Simulation summary

Calculations on B$_\text{C}$ (3-fold site) in monoclinic Cr$_{2}$Y$_{2}$C$_{3}$ (space group C2/m) (site fraction 1/12) with PET-MAD-S 1.6 (machine-learned potential) yield an energy of substitution of 0.25 eV.
With r2SCAN, we obtain for Sn$_\text{Si}$ in orthorhombic Mg$_{2}$Si (space group Pnma) (site fraction 1/16) an energy of substitution of -0.04 eV.
Calculations on Tl$_\text{In}$ in trigonal InSrP (space group P3m1) (site fraction 1/9) with LAK (remark: doubtful: it includes the strain energy of another functional's geometry) yield an energy of substitution of 0.50 eV.
With r2SCAN+SOC, we obtain for As substituting for Si in Pt5AgSi (space group P4/mmm) (1 in 4) an energy of substitution of 1.47 eV.
Calculations on Al substituting for Fe in FeCo3PtNi3 (space group R-3m) (1 in 4) with PBEsol yield an energy of substitution of -1.33 eV.
With HSE06, we obtain for Ca$_\text{Ag}$ in cubic AgBC$_{4}$N$_{4}$ (space group P$\bar{4}$3m) (site fraction 1/4) (remark: doubtful: it includes the strain energy of another functional's geometry) an energy of substitution of -1.96 eV.
Calculations on N$_\text{O}$ in rhombohedral ScLa$_{3}$O (space group R$\bar{3}$m) (site fraction 1/7) with LDA (remark: doubtful: it includes the strain energy of another functional's geometry) yield an energy of substitution of 3.10 eV.
Calculations on Pt$_\text{Ti}$ in alpha-AuTi (site fraction 1/16) with BEEF-vdW (remark: doubtful: it includes the strain energy of another functional's geometry) yield an energy of substitution of 0.33 eV.